Q: What does PET-OMat-S (machine-learned potential) give for MgMoN2 (P63/mmc) (+2.4% biaxial strain in the (11-20) plane) (remark: without LO-TO splitting)?
A: The highest phonon wavenumber at q = 0 (without LO–TO splitting) is 715 cm⁻¹.

Q: What does PBEsol give for ordered Zn0.6Mg0.4S0.2Te0.8 (R3m)?
A: The E_f is -0.58 eV per atom.

Q: What does HSE06 give for La3As2P (P-3m1) (remark: doubtful: the gap is so narrow that the bands may be crossed or inverted)?
A: The calculated band-gap energy is 0.02 eV.

Task: estimate the r2SCAN+D3(BJ) result for CaLu2O4 (Cmcm).
Answer: calculated band-gap energy 3.45 eV